First-principles data

Crystal	Space group	Theory	Bulk modulus [GPa]	experiment
IrCu	P4mm, No. 99	DFT (PBEsol)	248	-
MgPd₂Cu	P4/mmm, No. 123	DFT (PBEsol)	137	-
InSb	-	PET-OMAD-S (machine-learned potential)	49	bulk modulus 46.2 GPa
Rb2ThAu2S4	C2/m	DFT (PBEsol)	35	-
RaMgPH	P3m1	PET-MAD-S 1.6 (machine-learned potential)	42	-
Co₄Sb₃AsS₄	P1, No. 1	DFT (PBEsol)	141	-
Li₂TlPO₄	I4̄2m, No. 121	MACE-MPA-0 (machine-learned potential)	53	-
AuInAt₄	I4̄, No. 82	DFT (PBEsol)	10	-